Simulation summary

monoclinic HfO2 [P21/c], Sn on Hf's site next to Sr on Hf's site, charge -2, atom: Sr with 7 O at 2.29 to 2.49 Å, part of the defect
functional: PBEsol ΔSCF on r²SCAN geometries
remark: such values missed their lab check, which had only other elements
core-level Sr 3d binding-energy shift (relative to Sr on Hf's site at charge -2): 0.11 eV